First-principles data

| crystal | symmetry | method | DOS within ~0.4 eV of EF [states/eV per atom] |
|---|---|---|---|
| barium rhodium germanide BaRh3Ge2 | P6/mmm | r2SCAN+SOC | 0.345 |